| crystal | space group | system | method | remark | theoretical E_g [eV] |
|---|---|---|---|---|---|
| monoclinic TaAs2 | C2/m | (110) face, 6.2 Å thin film | DFT-PBEsol | - | 0.00 |
| SnGeSeTe | Pm | - | r2SCAN+rVV10 | - | 0.58 |
| MgScGaO4 | R3m | (11-20) surface, 8.2 Å film | hybrid DFT (HSE06) | doubtful: the cells may differ in a second way, such as a distortion that only some of them made, so their differences needn't come from the stated change | 4.56 |
| orthorhombic SrZrO3 | Pnma | (001) face, 5.8 Å thin film | DFT-PBE | - | 3.59 |